## amorphous HfO2 slab, bare before 15.1 HF per nm² were added, recoil ejection of HfF3 from the surface, kick along the outward normal to the group HfF3 as a whole, which has 3 Hf-F bonds to the surface and whose Hf lies 1.54 Å below the highest atom, 1.19 nm² cell at 0 K
r2SCAN meta-GGA results
remark: not checked against measurements; a learned potential made the glass
frozen-geometry removal energy E_rem of neutral HfF3: 11.00 eV

## molybdenum mononitride in Pnma, Pd_{Mo}
PBEsol on r²SCAN geometries results
remark: not checked against measurements; the perfect host can distort, which makes this less sure
solution energy of Pd relative to bulk Pd and bulk Mo: 2.94 eV